Simulation summary

Q: What does anisotropic Eliashberg theory in PBEsol give for Zr2NbCuZn2 (P4/mmm)?
A: The superconducting transition temperature from anisotropic Eliashberg theory is 2.7 K.